DFT results

## SrSnS2 (Pmm2)
DFT-PBEsol results
mean atomic volume: 26 A^3/atom

## orthorhombic W3GeSi5 (Fmm2), under uniaxial strain of -3% in the [001] direction, other dimensions fixed
DFT-PBE results
elastic strain energy: 21.43 meV per atom
uniaxial stress (+ tensile, − compressive): -17.16 GPa

## tetragonal SrGaNO2 (P4/mmm)
PET-OMat-S (machine-learned potential) results
lowest q = 0 optical phonon frequency ν_opt (minus sign if imaginary): 75.08 1/cm

## orthorhombic TiVO4 (Pmc2_1)
DFT-PBE results
remark: doubtful: it includes the strain energy of another functional's geometry
ΔEf: -2.6 eV per atom

## hexagonal Al4AsPSe3 (P-6m2)
DFT-PBE results
calculated energy gap: 0.0 eV

## orthorhombic lanthanum chromite (LaCrO3) (Pnma)
AM05 results
remark: not the ground state
maximum spin magnetic moment on a single atom: 2.639 Bohr magnetons
measured: ordered moment 2.8 μB (perovskite, for Cr)

## tetragonal Cs2PbMgBr6 (P4/mmm)
PET-OMat-S (machine-learned potential) results
lowest q = 0 optical phonon frequency ν_opt (minus sign if imaginary): -106.5 1/cm

## cubic Rb3MoI6 (Fm-3m), at a pressure of 15 GPa
RPBE results
magnetization M: 0.3 μ_B/atom

## WSiC2 (P3m1), -2.4% biaxial strain in the (0001) plane
DFT-PBEsol results
out-of-plane strain ε⊥ for the (0001) orientation: 1.276 %

## trigonal PbSi3C2Ge2 (P3m1)
DFT-PBEsol results
remark: doubtful: it includes the strain energy of another functional's geometry
ΔEf: 0.2 eV per atom

## germanium monosulfide (GeS), 2D sheet
rSCAN results
remark: doubtful: it relaxed to a cell whose proportions differ from the given one's by over 8%; without LO-TO splitting
ω_max(Γ): 362 1/cm

## monoclinic In2Ga5As2Sb5 (Cm), (100)-plane biaxial strain: -0.5%
DFT-PBEsol results
calculated energy gap: 0.0 eV

## cubic In4SbP3 (P-43m)
DFT-HSE06 results
calculated energy gap: 0.7 eV

## monoclinic YScTa2O8 (C2), shear strain of +2.25% between the [100] and [010] directions
DFT-PBE results
remark: doubtful
me*: 1.48 m_e

## rhombohedral InGaAl2Se6 (R3)
SevenNet-l3i5 (machine-learned potential) results
ΔEf: -0.6 eV per atom

## monoclinic Co4GeSi3 (Pm)
PET-OMat-S (machine-learned potential) results
remark: without LO-TO splitting
ω_max(Γ): 401 1/cm